At the HISS level, a Si dangling bond (backed by two O and one Si) with added O near the interface of SiO2 on Si(110) (1.4 Å into the amorphous SiO2 from interface 1) (remark: one site in one model; the site was built around H, so may be tight; a lower structure may be missing; the passivant also bonds to other atoms; not checked against measurements) shows an energy change on passivation, with atoms exchanged with O2 molecules and the Fermi level at the centre of the silicon band gap (negative if energy is released) of -4.92 eV and a passivation reaction energy (negative if exothermic) from H2O, releasing H2 (Fermi level at mid-gap of Si) of -2.16 eV.